C-type Y2O3, complex formed by a N atom occupying an O lattice site and interstitial H, charge state 0
functional: r²SCAN
remark: such values missed their lab check, which had only other elements
initial-state shift in Y 3d core-electron binding energy (ΔCEBE) from its perfect-crystal value, for a single atom 2.3 Å from the defect center: -0.18 eV
initial-state EB(defective) − EB(pristine) for Y 3d, averaged over 2 atoms 2.4 Å from the defect center: -0.12 eV
initial-state shift in Y 3d core-electron binding energy (ΔCEBE) from its perfect-crystal value, for a single atom 2.9 Å from the defect center: 0.13 eV
initial-state shift in Y 3d core-electron binding energy (ΔCEBE) from its perfect-crystal value, for a single atom 3.5 Å from the defect center: -0.01 eV
initial-state shift in Y 3d core-electron binding energy (ΔCEBE) from its perfect-crystal value, for a single atom 3.6 Å from the defect center: 0.01 eV
initial-state shift in Y 3d core-electron binding energy (ΔCEBE) from its perfect-crystal value, for a single atom 3.7 Å from the defect center: 0.03 eV